Computed values

According to SevenNet-l3i5 (machine-learned potential), the Cd_Mg[0] defect in trigonal MgCdZnO3 (#164) (48-atom supercell, elemental reference states) has a formation enthalpy of 3.72 eV.
According to rigid-ion Morse (force field), Li4SiGe3O10 (P1) has a mixing energy relative to Li2Si2O5 and Li2Ge2O5 in the Ccc2 structure of 2.981 meV atom⁻¹.
At the PBEsol level, In3AlGa2As3Sb3 (P31m) shows a volume of 28.5 Å³ per atom.
According to optB88-vdW, a 2D form of monoclinic ordered Ta0.5Nb0.5S2 (#10) (2-layer stack) has a near-Fermi-level density of states (DOS, window half-width ≈ 0.2 eV) of 0.538 states/eV per atom.